## orthorhombic V2O5 (space group Cmcm), substitutional molybdenum impurity at the vanadium site
r2SCAN+rVV10 with HSE06 band edges results
free-to-bound emission linewidth at 300 K (hole capture in charge state 0): 0.41 eV

## (0001) trigonal NiAs2O6 surface (space group P-31m), outermost layer a half-occupied layer of Ni, subsurface 3 O, from the bulk band edges
r2SCAN+U results
E_vac − E_CBM: 3.54 eV

## MgZnO2 (space group Pmc21), Tm on Zn's site
HSE06 results
remark: 4f levels left out
ε(1+/0) − Ev: 3.77 eV
Ec − ε(1+/0): 0.08 eV

## (101) orthorhombic CaYRh2Ga surface (space group Imm2), outermost layer Ga, subsurface Y
r²SCAN results
work function Φ: 3.62 eV